[RPBE on rescaled r2SCAN geometries] dinickel silicide (Pnma), P diffusing interstitially, in its equilibrium configuration P kicks out a host Si atom and occupies its site (remark: not checked against measurements; the lowest interstitial has a host atom off its site, which may take a high barrier to reach; in the undisturbed crystal it would dissolve less, bind to vacancies more strongly and perhaps move faster; the small cell strains the saddle, raising its energy; reaching this path from the most stable site may cost more): Em along [010] (no ZPE) = 0.62 eV, energy barrier for [010] diffusion with zero-point vibrational energy from r2SCAN = 0.60 eV